Computed values

| Compound | Case | Functional | Remark | Minimum bond distance r_min(Pt–Pt) [angstrom] | d_max(Pt–Pt) [angstrom] | Pt–C bond length to the adsorbate [angstrom] |
|---|---|---|---|---|---|---|
| Pt(111) (clean surface) | surface Pt atom (bonded to 9 Pt, and to C of the adsorbate; 0.1 Å above the adsorbate-free surface's top heavy atom; one of 5 alike) beside the adsorbed product of the step W(CO)5* → W(CO)4* + CO* (earlier: W(CO)6 dissociates at its bond to CO), coverage = 0.94/nm2 | r2SCAN+rVV10 | the program warned about the relaxation's electronic state; the product may have lower forms | 2.71 | 2.88 | 2.08 |